DFT results

- BeAg₂SiSe₄ (I-4, #82), Mn_Ag defect (site 1 of 2), 10% Mn-doped: r2SCAN+rVV10 net spin moment of the cell 4.074 μB, largest spin moment on one atom 3.978 μB
- ZnWO4 (P2/c), Bi substituting for W, 1 in 8: GGA-PBEsol net spin moment of the cell 0.996 μB, largest spin moment on one atom 0.108 μB
- Mg₄NiO₅ (C2/m, #12), Fe_Ni defect, site fraction 1/5: GGA-PBEsol net spin moment of the cell 12 μB, largest spin moment on one atom 3.536 μB
- Ba3Ti2PbO9 (Amm2), neutral Pb interstitial, 30-atom cell: WC (remark: doubtful) net spin moment of the cell 0.491 μB, largest spin moment on one atom 0.253 μB
- BaRuO₄F (C2/m, #12), neutral V_F defect, simulation box of 28 atoms: HISS net spin moment of the cell 5 μB
- In₄Al₃As₆Sb (Cm, #8), neutral V_As defect (site 3 of 6), simulation box of 42 atoms: r2SCAN meta-GGA (remark: doubtful: the moment doesn't fit the electron count, so bands are partly filled on this k-mesh) net spin moment of the cell 0.875 μB, largest spin moment on one atom 0.096 μB
- delafossite CuAlO₂ (R-3m, #166), Cr_Al defect, site fraction 1/16: GGA-PBEsol net spin moment of the cell 3 μB, largest spin moment on one atom 2.488 μB
- NaAlPH (P63mc), neutral Cu interstitial, 72-atom cell: HSE06 hybrid DFT (remark: doubtful) net spin moment of the cell 1 μB
- Li4SeO5 (C2/c), Nb substituting for Se, 1 in 4: PBEsol+U (remark: doubtful: the moment doesn't fit the electron count, so bands are partly filled on this k-mesh) net spin moment of the cell 0.867 μB, largest spin moment on one atom 0.111 μB
- monoclinic NiWO₄, Al_W defect, 25% Al-doped: r2SCAN+rVV10 (remark: not the ground state) net spin moment of the cell 5 μB, largest spin moment on one atom 1.567 μB
- layered hexagonal MgMoN₂, Mn_Mg defect, 5.56% Mn-doped: r2SCAN-L net spin moment of the cell 4.999 μB, largest spin moment on one atom 4.172 μB
- In2Al3P5 (Cm), neutral P vacancy (site 3 of 5), 30-atom cell: N12 (remark: doubtful) net spin moment of the cell 0.219 μB, largest spin moment on one atom 0.019 μB
- Rb₂AuCl (R-3m, #166), neutral V_Cl defect, simulation box of 28 atoms: optB86b-vdW (remark: doubtful: the moment doesn't fit the electron count, so bands are partly filled on this k-mesh) net spin moment of the cell 0.752 μB, largest spin moment on one atom 0.007 μB
- ordered SnS₁.₅Se₀.₅ (Cm, #8), As_S defect (site 3 of 3), 5.56% As-doped: mBJ net spin moment of the cell 1 μB, largest spin moment on one atom 0.306 μB
- RaSrBr₄ (R-3m, #166), Bi_Sr defect, site fraction 1/4: HSE06 hybrid DFT net spin moment of the cell 1 μB, largest spin moment on one atom 0.480 μB
- hcp Fe, Zr_Fe defect, site fraction 1/36: r2SCAN meta-GGA (remark: doubtful: the cells may be in different spin or electronic states, so their differences needn't come from the stated change) net spin moment of the cell 88.1 μB
- CuTi2O5 (C2/c), neutral O vacancy (3-fold site), 32-atom cell: r2SCAN meta-GGA (remark: doubtful: the moment doesn't fit the electron count, so bands are partly filled on this k-mesh) net spin moment of the cell 0.644 μB, largest spin moment on one atom 0.497 μB
- stibnite Sb2S3 (Pnma), Ge substituting for Sb (3-fold site), 1 in 16: r2SCAN meta-GGA net spin moment of the cell 1 μB, largest spin moment on one atom 0.216 μB
- YbMnSb₂ (P4/nmm, #129), Pb_Sb defect (8-fold site), site fraction 1/16: TPSS (remark: doubtful; 4f moments left out) net spin moment of the cell 0.885 μB, largest spin moment on one atom 3.620 μB
- Sc₂SiO₅ (I4₁/amd, #141), neutral V_O defect (4-fold site), simulation box of 32 atoms: HSE06 hybrid DFT (remark: doubtful) net spin moment of the cell 0.250 μB, largest spin moment on one atom 0.019 μB
- Ga₂Se₂Te (I4₁md, #109), Ti_Ga defect, site fraction 1/16: r2SCAN meta-GGA net spin moment of the cell 1 μB, largest spin moment on one atom 0.864 μB
- Cs₃CdBr₅ (I4/mcm, #140), neutral V_Cs defect (11-fold site), simulation box of 36 atoms: r2SCAN+D4 net spin moment of the cell 1 μB, largest spin moment on one atom 0.293 μB
- CaMnP₂O₇ (P-1, #2), Cl_O defect (site 7 of 7), site fraction 1/28: GGA-PBEsol net spin moment of the cell 19 μB, largest spin moment on one atom 4.312 μB
- MgCd₂ZnO₄ (Cm, #8), neutral V_Cd defect (site 4 of 4), simulation box of 32 atoms: GGA-PBEsol net spin moment of the cell 2 μB, largest spin moment on one atom 0.334 μB